| formula | space group | experiment | method | remark | total magnetic moment per atom [μB per atom] |
|---|---|---|---|---|---|
| Ni6CuAl | P4/mmm | - | r2SCAN+rVV10 | - | 0.36 |
| rhombohedral NaBiF6 | R-3, No. 148 | - | r2SCAN+rVV10 | - | 0.00 |
| Mn2SiO4 | Pnma | - | r²SCAN | - | 0.00 |
| orthorhombic CaBeO2 | P2_12_12_1, No. 19 | - | r²SCAN | - | 0.00 |
| orthorhombic InAsSe3 | Cmc2_1, No. 36 | - | HSE06+D3 | - | 0.00 |
| tetragonal Sr2IrO4 | I4_1/acd, No. 142 | saturation moment per atom = 0.02 μB (weak ferromagnetic net moment from canted spins) | r2SCAN+rVV10 | the magnetic order is undecided | 0.14 |
| tetragonal Ca2CoSi2O7 | P-42_1m, No. 113 | - | HSE | - | 0.00 |
| Ti4Ga2AlGe5 | I-4m2 | - | GGA-PBEsol | - | 0.00 |
| orthorhombic Y2Mo3Ge4 | Pnma, No. 62 | - | r²SCAN | - | 0.00 |
| monoclinic Ca8Zr3RuO16 | C2/m, No. 12 | - | r²SCAN | the magnetic order is undecided | 0.07 |
| orthorhombic Mg2HfTi2N5 | Immm, No. 71 | - | r²SCAN | - | 0.00 |
| triclinic Sc17AlIr6O36 | P1, No. 1 | - | r2SCANh | - | 0.00 |